indium gallium zinc oxide (ZnInGaO₄) [R3m, no. 160], point defect Fe_{In}, ordered model, charge +2, 3 unpaired electrons, no free-carrier scattering, 1e20 defects/cm³, 300 K, relaxation-time approximation by HSE06 (partly with r²SCAN force constants) + T-matrix and Boltzmann transport (remark: the same calculation in r2SCAN missed its lab check on dopants that give free carriers; the defect's scattering is probably a little low; leaves out scattering by the defect's spin or reorientation; the change in the bonds probably reaches beyond the atoms calculated; the real, disordered material conducts heat much less well) => phonon mean free path Λ corresponding to a normalized cumulative thermal conductivity of 50% 210 nm